Task: estimate the HSE06 result for Te vacancy in Sr2MgTeO6 (C2/m).
Answer: ε(3+/2+) − E<sub>v</sub> 0.76 eV, E<sub>c</sub> − ε(3+/2+) 3.82 eV, ε(2-/6-) − E<sub>v</sub> 3.24 eV and E<sub>c</sub> − ε(2-/6-) 1.34 eV